{"formula": "W₆Ta", "case": "(101̄0)-cut slab, around 10 Å thick, {541} surface in the parent cubic setting", "xc": "HSE06", "mean density of states in a window of roughly ±0.2 eV centred on E_F [states/eV per atom]": 0.466}
{"formula": "ordered Si₀.₅Ge₀.₅(001) surface", "sg": "C2/m", "case": "H-passivated thin film, t = 13.4 Å", "xc": "PBEsol", "remark": "doubtful: the cell's symmetry or starting geometry may have kept it from a lower structure", "EA [eV]": 3.7}